Zr-Ni-Cu-Al compound Zr2NiCu3Al2 (P3m1) by r²SCAN -> formation energy -0.46 eV per atom
potassium strontium plutonium oxide (KSr2PuO6) (P21/c) by r²SCAN -> formation energy -2.76 eV per atom
CaCu9Zn2 (I41/amd) by r²SCAN -> mean Bader charge (Ca) 1.44 e, mean Bader charge (Cu) -0.18 e, mean Bader charge (Zn) 0.09 e
magnesium cobalt manganese oxide (MgCoMn3O8) (R-3m) by r2SCAN+U -> volume 11.0 Å³ per atom